Calculated properties

We ran r2SCAN+rVV10 on W_5/m-ZrO2(-111) (clean surface) (unreacted with the surface) (remark: this method missed its lab check; rests on an intact structure that is metastable against reacting with the surface) and found that its energy of the non-flat (heaped or upright) geometry referenced to the flat-lying geometry is -1.11 eV.

When the band of the Si-O stretch of OH bonded to Hf and Si (one mode per cell) at the reacting site before the step O-HfCl3* + O → O-HfOCl2* + Cl (earlier: HfCl4 binds at O-H and loses Cl as HCl) on α-cristobalite SiO2(101) with 4.9 single silanols per nm² (1.6 nm² cell) is calculated with r2SCAN+rVV10 (remark: not checked against measurements; less sure, as it couples to atoms that were held), the infrared band strength per cell for out-of-plane polarisation is 29 km/mol.

When an O atom (bonded to 4 In; 3.01 Å from the defect) at interstitial H (charge -1; as a hydroxyl; nearest metals In at 2.5 Å, In at 2.7 Å, In at 2.8 Å, Ga at 2.8 Å and Ga at 2.9 Å) in amorphous In-Ga-Zn-O (In:Ga:Zn = 10:1:1) is calculated with HSE06 on r2SCAN geometries (remark: such values missed their lab check; a learned potential made the glass; it may ionize in a larger cell; metals trap two of the electrons, and in HSE06 such forms are almost never as stable as charge +1), the C_Q(¹⁷O) is -3.22 MHz.

We ran HSE06 ΔSCF on r2SCAN+rVV10 geometries on a surface Si atom (bonded to 3 N, and to O of the adsorbate; 0.3 Å below the adsorbate-free surface's top heavy atom; Si-N 1.62 to 1.78 Å, Si-adsorbate O 1.69 Å; one of 2 alike) beside reacted dicobalt hexacarbonyl tert-butylacetylene (split into C12H9Co2O6 (on N and Si) and H (on N)) on clean β-Si3N4(0001) surface (coverage 0.67 per nm²) (remark: its lab check passed, but had no case like this; the surface is metastable, as it has a lower form; other products may be lower) and found that its Si 2p3/2 binding energy (referenced to the vacuum level of the adsorbate-free surface, calibrated to one measured line) is 106.62 eV and its Si 2p3/2 core-level shift with respect to the substrate line is -0.19 eV.

When migration of the Re_Co–V_Co pair in hcp Co (path: the lowest for long-range travel) is calculated with PBEsol (remark: a rival form or path lies close; the same calculation in RPBE missed its lab check), the lowest principal value of the migration dipole tensor, P_saddle − ⟨P_ground⟩ with the ground state averaged over its orientations (positive when it dilates the lattice) is -1.7 eV, the middle eigenvalue of ΔP = P_saddle − ⟨P_ground state⟩, with ⟨ ⟩ the average over orientations (positive for lattice expansion) is 4.0 eV and the largest principal value of the saddle-point elastic dipole tensor relative to the orientationally averaged ground-state dipole tensor (positive for lattice expansion) is 7.0 eV.

We ran PBEsol on r2SCAN geometries on an extra Sn atom in amorphous In2O3 (charge +4, Fermi level at mid-gap, mean over cells' lowest sites) (remark: not checked against measurements; a learned potential made the glass) and found that its formation energy in the Sn-rich limit (bulk Sn reference) is -4.51 eV and its solution energy relative to a free Sn atom is -8.07 eV.

We ran rev-vdW-DF2 on an ordered monolayer of the aminosilane C16H37NSi (O-H* + R-SiMe2(NMe2) → O-SiMe2R* + HNMe2, R = dodecyl) on hydroxylated m-HfO2(-111), 2.3 terminal OH nm⁻² and 2.3 bridging OH nm⁻² (2.29 molecules per nm², 1 per cell) (remark: this kind of calculation missed its lab check) and found that its monolayer height, measured from the uncoated surface's highest atom to the molecules' highest atom with H omitted is 8.3 angstrom.

When the gas-phase proton-transfer reaction InH2F + H2 → InH3 + HF is calculated with CCSD(T)//ωB97X-D3(BJ) (remark: the same calculation in ωB97M-V missed its lab check on activation energies; its basis overbinds saddles with such heavy atoms, so the barrier is probably too low), the enthalpy of activation at 298 K (singlet pathway, from separated reactants) is 81.3 kJ mol⁻¹.

We ran RPBE on rescaled r2SCAN geometries on cleavage fracture on a (0001) plane decorated with Ga_Ru substitutional defects in Ru (#194) (3.95 Ga per nm² or 1 per 4 primitive cells of the plane, neutral cell, cut between atomic planes 2.13 Å apart) (remark: not checked against measurements; may be of another magnetic state) and found that its relaxed cleavage energy (sum over both faces) is 4.07 J m-2.

When V-doped Σ5 (210)[001] symmetric tilt grain boundary of bcc Mo (one solute atom per 0.89 nm²) is calculated with RPBE (remark: only its sign in r2SCAN was checked against measurements; the fracture surfaces are metastable), the Rice-Wang change in work of separation per solute atom, solute at its most stable site on either fracture surface (negative if embrittling) is -0.09 eV.

When an N atom (bonded to 2 C and Zr, and to Si of the surface; one of 2 alike) of intact adsorbed ZrCp(NMe2)3 on bare Si(100), with buckled dimers (p(2×2)) (coverage 0.85 per nm²) is calculated with PBEsol ΔSCF on r2SCAN+rVV10 geometries (remark: not checked against measurements; partly dissociated, with a bond stretched by over 18%), the N 1s BE shift relative to the average over 3 N atoms with 2 C and one Zr neighbor in free ZrCp(NMe2)3 molecules is 1.40 eV.

When the reaction N-H* + N-Al(NH2)2* → (N)2Al(NH2)* + NH3 (condensation; following N-H* + AlMe3 → N-AlMe2* + CH4 and then N-AlMe2* + NH3 → N-AlMe(NH2)* + CH4 and then N-AlMe(NH2)* + NH3 → N-Al(NH2)2* + CH4; the grafted Al is bonded to one N and one NH2 of the surface) on (NH2 + H)/AlN(10-10) at a coverage of one NH2 on each surface Al and one H on each surface N (0.93 nm² cell) is calculated with HSE06-D3(BJ)//r2SCAN+rVV10, the calculated pre-reaction bandgap of the thin slab with surface states included is 4.83 eV, the vacuum-referenced highest occupied level of the unreacted slab is -5.73 eV, the vacuum-aligned lowest empty level of the slab before the surface reaction is -0.90 eV and the calculated thin-slab Eg at the TS including surface states is 4.64 eV.